Na₅HCl₄ in #166 by DFT-PBEsol => computed minimum vertical band gap 4.254 eV
Hf₃S₃Se₂Te in #146, two-dimensional (2D) nanosheet, 1L by r²SCAN+D3(BJ) => formation energy -1.54 eV atom⁻¹